Calculated properties

MnAu8Al2 (P-1)
functional: DFT (r2SCAN)
net spin moment: 0.42 μB/atom

SrCa2Zn (Pnma)
functional: DFT (r2SCAN)
cell volume per atom: 37.2 Å3/atom

Mo1 Nb10 (C2/m, #12)
functional: DFT (r2SCAN)
calculated band-gap energy: 0.00 eV

RuNbO4 (I41md)
functional: DFT (r2SCAN)
Im ε_inter at ħω = 3 eV: 7.2
Im ε_inter at ħω = 5 eV: 5.7

Cl6 In1 K1 Tl2 (R-3, #148)
functional: r²SCAN+rVV10
conduction-band effective mass parallel to the ab plane: 4.4 m0
me*[001]: 1.4 m0

Ba3 La2 P6 U1 (C2/m, #12)
functional: r²SCAN+rVV10
electron effective mass m*: 7.20 m0

Cu3 K2 O12 Se4 (P-1, #2)
functional: DFT (r2SCAN)
C45: 0.4 GPa
C46: -0.9 GPa
C56: -3.0 GPa

Ca1 Mg2 Sr3 (P4/mmm, #123)
functional: DFT (r2SCAN)
Sr-4d N(EF) per eV per Sr atom: 1.16
Ca-3d N(EF) per eV per Ca atom: 0.70

La1 Ni1 O6 Te1 (C2, #5)
functional: r²SCAN+U
magnitude of the Ni quadrupole coupling constant: 25.4 MHz
highest nuclear quadrupole resonance frequency of nickel: 12.7 MHz
electric field gradient (EFG) Vzz at tellurium nuclei: 4.70 ×10²¹ V/m²
quadrupole asymmetry parameter for tellurium: 0.30

ScMgRh2Ga2 (P-3m1)
functional: DFT (r2SCAN)
mean Bader charge on scandium atoms: 1.54 e
mean Bader charge on magnesium atoms: 1.59 e
mean Bader charge on rhodium atoms: -1.45 e
mean Bader charge on gallium atoms: -0.12 e

YFe4B (P6/mmm)
functional: DFT (r2SCAN)
free-carrier plasma energy without interband screening: 3.33 eV
unscreened plasma energy (minimum over polarisation directions): 2.65 eV
lowest plasmon energy ħω_pl: 8.97 eV
Q_LSP (−ε′/ε″) at 633 nm: 0.14
percentage of solar radiation absorbed by an opaque slab: 41 %
visible transmittance T_vis at a film thickness of 10 nm: 23 %

La7Ga3 (P63mc)
functional: DFT (r2SCAN)
max. atomic-sphere spin moment ms: 0.28 μ_B
mean spin-splitting energy over the uppermost 1 eV of the occupied bands: 0.013 eV
average spin splitting in the lowest 1 eV of unoccupied states: 0.013 eV
maximum spin polarisation of the current: 0.0 %
ΔE (lowest non-altermagnetic order minus lowest altermagnetic order): 15 meV per magnetic atom